Within r²SCAN, an ordered alloy formed by replacing 1 out of every 16 Ge atoms with P in Ge [Fd-3m] (electrically neutral F-43m cell of Ge15P, shear loading along [11-2] on (111), fully relaxed apart from the imposed shear) is found to have a d(Ge–Ge) (most elongated Ge–Ge bond, shear strain γ = 38.5%) of 2.564 Å, a d(Ge–Ge) (most elongated Ge–Ge bond, shear strain γ = 42%) of 2.579 Å and a d(Ge–Ge) (most elongated Ge–Ge bond, shear strain γ = 45.5%) of 2.589 Å.